Simulation summary

full-Heusler MnFe₂Ge; r2SCAN (remark: doubtful; without LO-TO splitting); highest zone-center phonon frequency 296 cm⁻¹
LaAuZn₂Sn in Imm2; PBEsol; formation energy -0.53 eV per atom
SrAg₂S₂ in P-3m1; TASK; hole mass (harmonic mean over directions) 0.550 m_e
SrCa2As2 in P-3m1; optB88-vdW; elastic constant C13 27.12 GPa; elastic constant C33 48.09 GPa; elastic constant C44 31.91 GPa; Poisson's ratio (Hill average) 0.261; longitudinal speed of sound in a polycrystal 4.470 km/s; transverse speed of sound in a polycrystal 2.543 km/s
MoW₃O₁₂ in Pm, +1.6% biaxial strain in the (001) plane, other dimensions held; HSE06; lowest optical phonon at the zone centre (negative if imaginary) -188.2 cm⁻¹
LaScOTe₂ in P4/nmm; r2SCAN; volume 26.3 Å³ per atom
Ge₃Si₇ in R3m; Tersoff (force field); volume 20.8 Å³ per atom
Cd2OS in Cm; r2SCAN0; computed smallest direct gap 2.085 eV
Na₂SrSbF in P4/mmm; PBEsol; shear modulus (Hill average) 27.31 GPa; Young's modulus (Hill average) 65.67 GPa; elastic constant C11 75.17 GPa; elastic constant C12 21.72 GPa; elastic constant C13 15.28 GPa
Na₂PbSnCl₆ in R3; PBEsol; lowest optical phonon at the zone centre (negative if imaginary) 52.69 cm⁻¹
Lu₂CN₂O₂ in P6₃/mmc, on the lattice of Y2CN2O2; HSE06; computed smallest direct gap 5.028 eV
LuGaCO in R-3m; HSE06; computed smallest direct gap 2.375 eV